Calculated properties

alpha-molybdenum diboride by rSCAN → density of states within about 0.2 eV of the Fermi level 0.481 states/eV per atom, mean Fermi velocity 6.602 10⁵ m/s
In₃Se₄ (R3̄m) by r2SCAN+D3(BJ) → density of states within about 0.2 eV of the Fermi level 0.154 states/eV per atom
Sr₂Rh₂Ru (Immm) by DFT-r2SCAN → density of states within about 0.2 eV of the Fermi level 0.556 states/eV per atom, spin polarisation near the Fermi level -11.83 %, largest spin moment on one atom 1.025 μB
Ag₇In₃ (C2/m) by DFT-PBEsol (remark: doubtful) → density of states within about 0.2 eV of the Fermi level 0.252 states/eV per atom
Li₂CdGe (Fm3̄m) by DFT (LDA) → density of states within about 0.2 eV of the Fermi level 0.309 states/eV per atom, mean Fermi velocity 9.134 10⁵ m/s, shear modulus (Hill average) 28.52 GPa, Young's modulus (Hill average) 73.22 GPa, elastic constant C11 69.19 GPa, elastic constant C12 49.91 GPa
VRuCrPt (Pmmm) by DFT-r2SCAN → density of states within about 0.2 eV of the Fermi level 0.892 states/eV per atom, mean Fermi velocity 4.263 10⁵ m/s
NiRu₇ (P6̄m2), -1% biaxial strain parallel to (101̄0) by DFT-PBEsol → density of states within about 0.2 eV of the Fermi level 1.085 states/eV per atom, energy relative to the unstrained cell 5.613 meV/atom, mean in-plane stress, positive in tension -6.714 GPa
Ta₃W₃Mo₂ (Immm), uniaxially strained by -2.4% along [001] by DFT-HSE06 → density of states within about 0.2 eV of the Fermi level 0.406 states/eV per atom, energy relative to the unstrained cell 8.172 meV/atom, uniaxial stress, positive in tension -7.027 GPa
TiPtS₄ (P3̄m1) by rev-vdW-DF2 → density of states within about 0.2 eV of the Fermi level 0.184 states/eV per atom
Ca8Pt (Fm-3m), on the lattice of Ca8Co by DFT (LDA) (remark: doubtful) → density of states within about 0.2 eV of the Fermi level 0.993 states/eV per atom
Ca₂Cu₃Zn (R3̄m) by DFT-r2SCAN → density of states within about 0.2 eV of the Fermi level 0.471 states/eV per atom
PdAu₅Cu₄ (Cmmm) by DFT-HSE06 → density of states within about 0.2 eV of the Fermi level 0.204 states/eV per atom
Lu2RhCuGe4 (Amm2) by AM05 → density of states within about 0.2 eV of the Fermi level 0.290 states/eV per atom
RuNiAl2 (P4/mmm) by v2-sregTM → density of states within about 0.2 eV of the Fermi level 0.224 states/eV per atom, mean Fermi velocity 6.324 10⁵ m/s
UFeAl (P6̄2m) by DFT-PBEsol → density of states within about 0.2 eV of the Fermi level 1.719 states/eV per atom, spin polarisation near the Fermi level 26.50 %, largest spin moment on one atom 0.692 μB
ruthenium metal by DFT (LDA) → density of states within about 0.2 eV of the Fermi level 0.769 states/eV per atom, mean Fermi velocity 6.761 10⁵ m/s
Sc2SbS (R-3m), on the lattice of Sc2BiS by DFT-HSE06 → density of states within about 0.2 eV of the Fermi level 0.382 states/eV per atom, mean Fermi velocity 5.690 10⁵ m/s, shear modulus (Hill average) 50.73 GPa, Young's modulus (Hill average) 124.2 GPa, elastic constant C11 132.7 GPa, elastic constant C12 34.02 GPa
Co₆CuAu (P2/m) by PBEsol+SOC → density of states within about 0.2 eV of the Fermi level 1.077 states/eV per atom, largest spin moment on one atom 1.685 μB, largest orbital moment on one atom, in size 0.087 μB
BaCaPd₂Si₂ (P4mm), in the unit cell of BaCaNi₂Si₂ by DFT-PBEsol → density of states within about 0.2 eV of the Fermi level 0.668 states/eV per atom
MoSn₂Se₃Te₃ (P3m1) by DFT-HSE06 → density of states within about 0.2 eV of the Fermi level 0.156 states/eV per atom
Ti2TaVN2 (P4mm) by DFT-HSE06 → density of states within about 0.2 eV of the Fermi level 0.305 states/eV per atom
ZrZnPbAl (Pmmm), -0.8% biaxial strain parallel to (001) by optB86b-vdW → density of states within about 0.2 eV of the Fermi level 0.450 states/eV per atom
InSnSb (I4mm) by SCAN+rVV10 → density of states within about 0.2 eV of the Fermi level 0.508 states/eV per atom, mean Fermi velocity 10.64 10⁵ m/s
VRh₇ (P6̄m2), in the unit cell of VCo₇ by TASK → density of states within about 0.2 eV of the Fermi level 0.803 states/eV per atom
Bi₃Se₄ (R3̄m), uniaxially strained by +2% along [0001] by rev-vdW-DF2 → density of states within about 0.2 eV of the Fermi level 0.423 states/eV per atom, energy relative to the unstrained cell 0.723 meV/atom, uniaxial stress, positive in tension 0.390 GPa
SbSO (I4/mmm) by DFT-PBEsol → density of states within about 0.2 eV of the Fermi level 0.099 states/eV per atom
titanium(II) sulfide (P6̄m2), (112̄0) plane strained biaxially by +2.4%, remaining dimensions unchanged by GFN1-xTB (tight binding) → density of states within about 0.2 eV of the Fermi level 2.584 states/eV per atom, mean Fermi velocity 0.551 10⁵ m/s, energy relative to the unstrained cell 16.72 meV/atom, mean in-plane stress, positive in tension 5.084 GPa
Zr₆PdGa (Pm3̄) by TM → density of states within about 0.2 eV of the Fermi level 1.139 states/eV per atom
CaYB2O6 (R-3) by OFR2 (remark: doubtful: the average over energy may be far from the value at the Fermi level itself, and can even change the other way) → density of states within about 0.2 eV of the Fermi level 0.715 states/eV per atom
CmO₂ (Fm3̄m), -0.5% biaxial strain parallel to (111) by DFT-PBEsol (remark: doubtful) → density of states within about 0.2 eV of the Fermi level 0.692 states/eV per atom, mean Fermi velocity 1.905 10⁵ m/s, spin polarisation near the Fermi level 100 %
Au₅AgP (P4/mmm) by DFT-PBEsol → density of states within about 0.2 eV of the Fermi level 0.326 states/eV per atom
ScCo₂Ga₄ (R3̄m), in the unit cell of ScIr₂Ga₄ by optB88-vdW → density of states within about 0.2 eV of the Fermi level 0.719 states/eV per atom